Within OFR2, FeGaMnMo in F-43m is found to have a ΔEf of -0.09 eV atom⁻¹. Within DFT-PBEsol, AlCu2Ti in P4/mmm is found to have a ΔEf of -0.20 eV atom⁻¹. Ag4AlLaY2 in P4/mmm (superlattice with 1/1 periodicity) was studied in rSCAN (remark: doubtful: it includes the strain energy of another functional's geometry), where its ΔEf equals -0.21 eV atom⁻¹. NaS2Ti in P-3m1 was studied in RPA@r2SCAN, where its ΔEf equals -1.62 eV atom⁻¹. Within DFT-r2SCAN, ordered BaMo0.5W0.5O4 in I-4 (superlattice with 1/1 periodicity) is found to have a ΔEf of -2.84 eV atom⁻¹. B2TiV in P21/c (superlattice with 2/2 periodicity) was studied in MACE-MPA-0 (machine-learned potential), where its ΔEf equals -0.83 eV atom⁻¹. Within PET-OMat-S (machine-learned potential), N2TiV in R-3m (superlattice with 2/2 periodicity) is found to have a ΔEf of -1.40 eV atom⁻¹. Within DFT-PBEsol, ordered BaAl0.5Ga0.5SnH in P3m1 (superlattice with 2/2 periodicity) is found to have a ΔEf of -0.55 eV atom⁻¹. Cu2Sc in Imma was studied in PET-OMat-S (machine-learned potential), where its ΔEf equals -0.23 eV atom⁻¹. Au2In2Sb in P-3m1 was studied in rMS-RPBEl (remark: doubtful: it includes the strain energy of another functional's geometry), where its ΔEf equals -0.15 eV atom⁻¹. Ti2NbMo3 in C2/m was studied in DFT-r2SCAN, where its ΔEf equals -0.07 eV atom⁻¹. Within DFT-HSE06, AuCsSSe in P2/m (superlattice with 4/4 periodicity) is found to have a ΔEf of -0.63 eV atom⁻¹. GeS2 in P21/c was studied in r2SCAN+D3(BJ), where its ΔEf equals -0.46 eV atom⁻¹. Experiment gives GeS2 (phase not stated) a formation enthalpy of -125.4 kJ/mol (298 K). A two-dimensional crystal of H2S2Sr was studied in PET-OMAD-S+D3(BJ) (machine-learned potential), where its ΔEf equals -0.95 eV atom⁻¹. Within DFT-HSE06, CuPRb2 in Cmcm is found to have a ΔEf of -0.34 eV atom⁻¹. Within DFT-PBEsol, Fe2InS2 in I4/mmm is found to have a ΔEf of -0.45 eV atom⁻¹. L10 IrTa was studied in PET-OMat-S (machine-learned potential), where its ΔEf equals -0.59 eV atom⁻¹. Within DFT-PBEsol, Mg2YSiGe in Cmmm (1 + 1 superlattice) is found to have a ΔEf of -0.44 eV atom⁻¹. FeNb2 in I4/mcm was studied in SevenNet-l3i5 (machine-learned potential), where its ΔEf equals -0.06 eV atom⁻¹. Within AM05, B3V2 in Cmcm (remark: doubtful: it includes the strain energy of another functional's geometry) is found to have a ΔEf of -0.87 eV atom⁻¹. When B3V2 (Cmcm) is measured, the formation enthalpy is -345.18 kJ/mol (298 K). Within RPA@PBEsol, CdSe in P63/mmc (remark: doubtful: it includes the strain energy of another functional's geometry) is found to have a ΔEf of -0.57 eV atom⁻¹. Experiment gives CdSe (α, P63mc) a formation enthalpy of -142.6 kJ/mol (298.15 K, Knudsen/torsion effusion). Within MACE-MPA-0 (machine-learned potential), cubic BaNbO3 is found to have a ΔEf of -2.91 eV atom⁻¹. CrFeInY2 in Pmmm (superlattice with 1/1 periodicity) was studied in PET-OMat-S (machine-learned potential), where its ΔEf equals -0.09 eV atom⁻¹. Ti4SnSb in P-3m1 (2 + 2 superlattice) was studied in r2SCAN-L (remark: doubtful: it includes the strain energy of another functional's geometry), where its ΔEf equals -0.33 eV atom⁻¹.